| Compound | System | Theory | Kinetic energy associated with the fragment's normal velocity at 147.75 fs [eV] | Kinetic energy associated with the fragment's normal velocity at 203.33 fs [eV] | Kinetic energy associated with the fragment's normal velocity at 245.93 fs [eV] |
|---|---|---|---|---|---|
| monoclinic HfO2(-111), OH-terminated with 2.3 terminal and 2.3 bridging groups per nm², where Br substitutes for OH at 0.8 per nm² | recoil ejection of Hf from the surface, kick along the outward normal to the Hf atom, which has 6 Hf-O and 1 Hf-Br bonds to the surface and lies 2.12 Å below the highest atom, 1.31 nm² cell at 0 K, one trajectory after a recoil of 22.12 eV, the departing fragment being the kicked atoms with any ligands that hung on them, less any that have broken away | r²SCAN molecular dynamics | 0.29 | 0.84 | 1.93 |